Simulation summary

* Pt5PdZn2 (space group Pbam): HSE03 average DOS within approximately ±0.4 eV of the Fermi level 0.679 states/eV per atom
* Y3Au2Al (space group P4/mmm), B_i⁰ center, 24 atoms per supercell: WC average DOS within approximately ±0.4 eV of the Fermi level 0.600 states/eV per atom
* TaW3SSe7 (space group Pm), neutral Se vacancy (site 1 of 7), 24-atom cell: rVV10 average DOS within approximately ±0.4 eV of the Fermi level 0.376 states/eV per atom
* MnGa12 (space group Im-3): GGA-PBEsol average DOS within approximately ±0.4 eV of the Fermi level 0.354 states/eV per atom, spin polarization near the Fermi level 0.94 %, shear modulus (VRH average) 48.22 GPa, aggregate Young's modulus Y (VRH) 119.5 GPa, single-crystal elastic constant C11 138.5 GPa, single-crystal elastic constant C12 44.99 GPa
* hP16-tungsten triboride, Vac_B⁰ center, 48 atoms per supercell: GGA-PBEsol average DOS within approximately ±0.4 eV of the Fermi level 0.137 states/eV per atom
* AgAu2InSb2 (space group P-4m2), Vac_Sb⁰ center (site 2 of 2), 24 atoms per supercell: GGA-PBEsol average DOS within approximately ±0.4 eV of the Fermi level 0.367 states/eV per atom
* Ca3Pd2 (space group P4/mbm), N_i⁰ center, 30 atoms per supercell: MS0 average DOS within approximately ±0.4 eV of the Fermi level 0.381 states/eV per atom
* HfZrTi2Si8 (space group Pmm2), Vac_Ti⁰ center (site 1 of 2), 48 atoms per supercell: r²SCAN average DOS within approximately ±0.4 eV of the Fermi level 0.231 states/eV per atom
* MgFeBi2O6 (space group R3): GGA-PBEsol (remark: doubtful: the cell isn't fully relaxed) average DOS within approximately ±0.4 eV of the Fermi level 0.334 states/eV per atom, spin polarization near the Fermi level -98.30 %, largest single-site spin moment (m_max) 1.543 μB
* Pd2AuZn (space group P4/mmm), Hg_Au center, 1 out of 8: r²SCAN+SOC average DOS within approximately ±0.4 eV of the Fermi level 0.256 states/eV per atom
* ZrCu4Al8 (space group Immm), Vac_Al⁰ center (12-fold site), 26 atoms per supercell: HISS average DOS within approximately ±0.4 eV of the Fermi level 0.215 states/eV per atom
* Ca5Ag2Al (space group Fmmm), Ag_Al⁰ center, 32 atoms per supercell: rev-vdW-DF2 average DOS within approximately ±0.4 eV of the Fermi level 0.669 states/eV per atom
* ZrPtZn2 (space group F-43m): HSE average DOS within approximately ±0.4 eV of the Fermi level 0.324 states/eV per atom
* TiNb3C2N2 (space group R3m), O_C center (next to 3 Nb and 3 Ti), 1 out of 8: OFR2 average DOS within approximately ±0.4 eV of the Fermi level 0.349 states/eV per atom
* Hf3VC4 (space group Pm-3m): SOGGA average DOS within approximately ±0.4 eV of the Fermi level 0.357 states/eV per atom
* PtTe2 (platinum ditelluride) (space group P-3m1), Be_Pt center, 1 out of 9: HSE average DOS within approximately ±0.4 eV of the Fermi level 0.249 states/eV per atom